First-principles data

Formula  Symmetry  Case  Functional  Remark  Result
the reaction AlH3(N(CH3)3)* → AlH2(N(CH3)3)* + H* on Al/Ni-terminated NiAl(110) precovered with 3.2 PF3 per nm²  -  0.94 nm² cell  harmonic transition-state theory on optB88-vdW//rev-vdW-DF2  the same calculation in rev-vdW-DF2 missed its lab check on clean surfaces' barriers; may be too fast, as any rise to the separated fragments isn't counted  log10(k_1/s⁻¹), forward step, T = 200 °C 12.8; log10(k_1/s⁻¹), forward step, T = 300 °C 12.9; log10(k_1/s⁻¹), forward step, T = 400 °C 12.9; log₁₀ of the reaction probability per gas-surface collision at 300 °C, without blocking by the layer 0.0
ZnTe (F-43m) with a substitutional iodine concentration of 1.1×10²¹ cm⁻³ (6.25% of the tellurium sublattice)  -  neutral dopant repeated periodically, cell clamped at the dopant-free r2SCAN+rVV10 lattice, SO coupling ignored  LAK on r2SCAN geometries  not checked against measurements  root-mean-square matrix element for electron scattering by dopants, multiplied by the cell volume, at wavevector transfer 1.03 Å⁻¹ and 0.39 eV from the band edge 29 eV Å³
α-Al2O3(0001) surface without adsorbates  -  gain peak (mostly the symmetric C-H stretch of CH3 bonded to N) in the infrared difference spectrum (after less before, reacting groups only, field normal to the surface, 20 cm-1 line width) of the step SiMe2(NMe2)2 → SiMe2(NMe2)* + NMe2*, cell area 1.4 nm²  r2SCAN+rVV10  such values missed their lab check in r2SCAN+rVV10; other bonds also changed, which the equation doesn't show; the product may have lower forms  ω_harm 3006 cm⁻¹
dissociation of adsorbed SiHCl into adsorbed SiCl and H on Co/Si-terminated CoSi(100) at a preadsorbed Si coverage of 13.7 nm⁻²  -  surface cell area 1.17 nm²  harmonic transition-state theory on rev-vdW-DF2  this method missed its lab check on clean surfaces' barriers; the surface itself rearranges  log10(k_1/s⁻¹), forward step, T = 200 °C 9.3; log10(k_1/s⁻¹), forward step, T = 300 °C 9.9; log10(k_1/s⁻¹), forward step, T = 400 °C 10.4; log10 k_b (s⁻¹ per site, unit coverages) at 300 °C 4.1
tetragonal HfSiO4 (hafnium silicate)  I41/amd, #141  B atom occupying a Si lattice site next to an Y atom occupying a Hf lattice site (B_Si–Y_Hf), charge -1, spin 1/2, about Cs symmetry, nucleus: O with 1 Si at 1.63 Å and 2 Hf at 2.12 to 2.24 Å, 4.56 Å from the atom with the most spin, mean of 2 alike  HSE06  -  ¹⁷O principal hyperfine coupling constant (smallest in magnitude) -0.03 MHz; ¹⁷O HFC principal value A_ii (second largest in magnitude) 0.11 MHz; ¹⁷O HFC principal value A_ii (greatest in magnitude) -7.35 MHz; core-polarization contribution to the ¹⁷O isotropic hyperfine coupling constant 1.85 MHz
otherwise H-covered Al0.5Ga0.5N(0001)  -  reaction NH3(g) + CH3* → NH2* + CH4(g) (exchange with a surface group; the molecule's H atom bonds to the surface group's C atom, and the rest of the molecule stays on the surface) at a surface Ga atom, H on three top atoms in four, a neighbouring Ga bears H, 1.02 nm² cell  HSE06-D3(BJ)//r2SCAN+rVV10  not checked against measurements; one random arrangement of the alloy  E_ads before reaction (negative = bound) -2.40 eV; reaction energy from separated reactants to separated products -1.01 eV; E(adsorbed products before desorption) − E(separated reactants) -1.40 eV; desorption energy of the gaseous byproduct 0.39 eV
hexagonal ZrB2 (zirconium diboride)  P6/mmm, #191  silicon impurity atoms dissolved, chemical potentials bounded by the elemental phases or spontaneous vacancy formation, competing compounds not considered  PBEsol on r2SCAN geometries  not checked against measurements; may not be converged with the cell's size; this route is in doubt  Q_int (equilibrium, Zr-rich, from the most stable site) 11.12 eV; Q_int (equilibrium, B-rich, from the most stable site) 9.50 eV
the aqueous cleavage of the Ge-Si bond of Ge(SiH3)2(OH)-SiH3 (a cluster model of SiGe) by acid hydrolysis with H3O⁺  -  3 further explicit waters, etchant at 1 mol/L, direct path with no adduct  ωB97M-V/C-PCM//B3LYP-D4  this method missed its lab check; probably too high, as the hydronium must stay beside the bond  G(reactant complex) − G(separated reactants) at 25 °C 17.5 kJ/mol; ΔG‡ relative to separated reactants (Ge-O forming, Ge-Si breaking, H transfer, 25 °C) 188.6 kJ/mol; Gibbs free energy of the product complex relative to the separated reactants at 25 °C 14.8 kJ/mol
amorphous In-Ga-Zn oxide (In:Ga:Zn = 1:4:1)  -  O atom (bonded to 1 Ga and 2 Zn at 1.79 to 1.95 Å), defect-free, quenched sample 7  LAK on r2SCAN geometries  such values missed their lab check; a learned potential made the glass  C_Q (e²qQ/h) of ¹⁷O 3.32 MHz
CCHCHC* → CHCHC* + C* on O-precovered Ru(0001) (9.8 O/nm²)  -  surface cell area 1.02 nm²  harmonic transition-state theory on r2SCAN+rVV10//rev-vdW-DF2  the same calculation in rev-vdW-DF2 missed its lab check on clean surfaces' barriers; the barrier may be too high, as the path starts above the reactants' lowest state  log10(k_1/s⁻¹), forward step, T = 200 °C -9.8; log10(k_1/s⁻¹), forward step, T = 300 °C -5.9; log10(k_1/s⁻¹), forward step, T = 400 °C -3.1; log10 k_b (s⁻¹ per site, unit coverages) at 300 °C 4.2
clean AlN(10-10) surface  -  ordered monolayer of the phosphonic acid C7H9O3P (R-PO(OH)2 → RPO3H* + H*, R = benzyl, H* on a surface anion), packing density 2.59 molecules/nm², 2 per supercell  rev-vdW-DF2  this kind of calculation missed its lab check; protons moved, so the layer isn't quite the equation's product  adlayer thickness from the outermost atom of the uncoated surface to that of the adsorbates, disregarding hydrogen 5.2 Å
hydroxylated α-cristobalite SiO2(101) with 4.9 single silanols per nm²  -  etch step (*CH2)2(*O)SiF + HF(g) + NH3(g) → (*CH2)(*O)SiF2 + *CH3 + NH3(g) (HF breaking the Si-C back bond, with NH3 as the proton's relay; CH2 in place of two of the site's O neighbours), 1.63 nm² surface cell  r2SCAN+rVV10  not checked against measurements  reaction energy from the separated reactants to the separated products -1.07 eV; energy of reaction from the isolated reactants to the adsorbed products, without desorption -1.28 eV; desorption energy of the product molecule 0.20 eV
surface reaction Ta(CH3)(NH3)Cl2* → Ta(NH3)Cl2* + CH3* on the N termination of ε-phase TaN(10-11)  -  -  r2SCAN+rVV10//rev-vdW-DF2  this method puts whole depositions too far uphill  reaction energy with each species adsorbed separately -0.30 eV
elementary step Mo(N(CH3)2)4* → Mo(CH3NCH2)(N(CH3)2)3* + H* on a CH3-precovered (5.7 nm⁻²) Mo(110) slab  -  surface cell area 1.75 nm²  rev-vdW-DF2  this method missed its lab check on clean surfaces' barriers; any barrier to entering the layer is left out  E_TS relative to the gas-phase reactant -0.35 eV
monoclinic HfO2 with a fluorinated (001) face carrying bridging fluorine at an areal density of 7.6 nm⁻²  -  Si atom (bonded to 2 N and 2 C) of intact adsorbed SiMe2(NMe2)2, coverage = 0.95/nm2  PBEsol ΔSCF on r2SCAN+rVV10 geometries  its lab check passed, but had no case like this; one of several forms of this termination; the surface is metastable, as it has a lower form  BE(Si 2p3/2) relative to E_vac of the surface prior to adsorption (single-line experimental calibration) 106.60 eV
an O vacancy in amorphous In-Nb oxide (In:Nb = 5:1)  -  mean over sites  HISS  a learned potential made the glass; leaves out levels buried in the valence band, so may be too shallow; some of its traps are shallow in r2SCAN, and may ionise in a larger cell  ε_def − E_CBM (occupied Kohn-Sham level), q = 0 -1.69 eV
2×1-reconstructed Si(100) slab with both atoms of every dimer singly F-terminated  -  C atom (bonded to 3 H and N; C-N 1.47 Å; one of 3 alike) of intact adsorbed HfCp(NMe2)3, coverage = 0.85/nm2  PBEsol ΔSCF on r2SCAN+rVV10 geometries  its lab check passed, but had no case like this; partly dissociated, with a bond stretched by over 18%; at best metastable, as a reacted form is lower  BE(C 1s) relative to E_vac of the surface prior to adsorption (single-line experimental calibration) 291.20 eV
SiMe3(NHSiMe3) adsorbed on bare bixbyite In2O3(111)  -  molecularly adsorbed at 0.56 per nm²  HSE06-D3//r2SCAN+rVV10  not checked against measurements; at best metastable, as a reacted form is lower in r2SCAN+rVV10  ΔE_ads (negative means binding) -1.52 eV
hexagonal TaSi2 (tantalum disilicide)  P6222, #180  Bi atom occupying a Ta lattice site (Bi_Ta), chemical potentials bounded by the elemental phases or spontaneous vacancy formation, competing compounds not considered  RPBE on r2SCAN geometries  not checked against measurements  Bi impurity formation energy in the Ta-rich limit, referenced to bulk Bi 6.41 eV; Bi impurity formation energy in the Si-rich limit, referenced to bulk Bi 5.08 eV
isolated neutral Lu–Re atom pair  -  CM-frame energies, classical scattering off the repulsive wall of the lowest electronic state found  scalar-relativistic r2SCAN  not checked against measurements  elastic momentum-transfer cross section Q_m at 100 eV 4.93 Å²; elastic momentum-transfer cross section Q_m at 300 eV 3.38 Å²; elastic momentum-transfer cross section Q_m at 1000 eV 2.08 Å²; elastic momentum-transfer cross section Q_m at 3000 eV 1.25 Å²
a-In-Zn-O (cation ratio In:Zn = 2:1)  -  In atom (with a share of the trapped electrons; neighbours O at 2.12, 2.13, 2.22 and 2.25 Å; nearest metal In at 2.85 Å; 1.96 Å from the defect) at an O vacancy (charge 0; the missing O was bonded to 3 In and 1 Zn; nearest metals In at 2.0 Å, In at 2.1 Å, In at 2.5 Å, Zn at 2.8 Å and In at 3.0 Å)  r2SCAN  not checked against measurements; a learned potential made the glass; it may ionize in a larger cell; with the core hole its sign may differ  initial-state contribution to the In 1s binding energy shift from the average over In atoms in the defect-free film 0.57 eV; In 1s binding energy shift without final-state effects, relative to the same atom in the absence of the defect 0.32 eV
4H-silicon carbide  P63mc, #186  vanadium atom occupying a Si lattice site next to an interstitial H atom, 4H polytype, charge 0, spin 1, on the quasi-cubic site of Si, about Cs symmetry, nucleus: C with 3 Si at 1.84 Å and 1 V at 1.97 Å, 1.97 Å from the atom with the most spin, mean of 2 alike  r2SCAN on HSE06 geometries  -  Voronoi atomic spin population ρ -0.002 electrons
gas-phase ion-pair formation e⁻ + Nb(NMe2)2 → Nb(NMe2)⁻ + NMe2⁺ (rearranged) + e⁻  -  -  r2SCAN-D4//ωB97X-D3(BJ)  not checked against measurements  thermodynamic threshold energy at 0 K 9.02 eV
step HCOOH* → HCOO* + H* on hfac-precovered Rh(111) (1.3 hfac/nm²)  -  1.57 nm² cell, hfac: hexafluoroacetylacetonate  harmonic transition-state theory on rev-vdW-DF2  this method missed its lab check on clean surfaces' barriers; any barrier to entering the layer is left out  log₁₀ of the reaction probability per gas-surface collision at 300 °C, without blocking by the layer -0.1